ωB97M-V//ωB97X-D3(BJ) gives the reaction BH2(NH3)(g) + e⁻ → BH2⁻(g) + NH3(g) (remark: not checked against measurements; a ground state's spin is unsure) a thermochemical threshold energy at 0 K of 1.03 eV.
CCSD(T)//ωB97X-D3(BJ) predicts that the gas-phase reaction e + AsH2Cl → AsHCl + H⁺ + 2e (remark: not checked against measurements) has a thermochemical threshold energy at 0 K of 16.55 eV.
B2GP-PLYP-D3(BJ)//ωB97X-D3(BJ) gives the gas-phase electron-impact dissociative ionization e + As2H4 → AsH2AsH⁺ + H + 2e (parent molecule: diarsane) (remark: this method's mean absolute error is over its lab check's limit) a thermochemical threshold energy at 0 K of 11.04 eV.
B2GP-PLYP-D3(BJ)//ωB97X-D3(BJ) predicts that the gas-phase electron-impact dissociative ionization e + CH2FBr → CHFBr⁺ + H + 2e (remark: this method's mean absolute error is over its lab check's limit) has a thermochemical threshold energy at 0 K of 12.43 eV.
PBE0-D3(BJ)//ωB97X-D3(BJ) predicts that the reaction Si(SiH3)F3(g) + e⁻ → SiF3⁻(g) + SiH3(g) (remark: not checked against measurements) has a thermochemical threshold energy at 0 K of 1.14 eV.
ωB97M-V//ωB97X-D3(BJ) gives the gas-phase dissociative ionization e⁻ + Mg(OEt)2 → Mg(OEt) + OEt⁺ (rearranged) + 2 e⁻ (remark: not checked against measurements) a thermochemical threshold energy at 0 K of 10.30 eV.
PBE0-D3(BJ)//ωB97X-D3(BJ) predicts that the gas-phase DEA reaction FSO3H + e⁻ → OSFO2⁻ + H (parent molecule: fluorosulfonic acid) (remark: not checked against measurements) has a thermochemical threshold energy at 0 K of -0.54 eV.
r²SCAN-D4//ωB97X-D3(BJ) gives the gas-phase dissociative ionization e⁻ + GaCl(NEt2) → GaCl + NEt2⁺ (rearranged) + 2 e⁻ (remark: not checked against measurements) a thermochemical threshold energy at 0 K of 6.09 eV.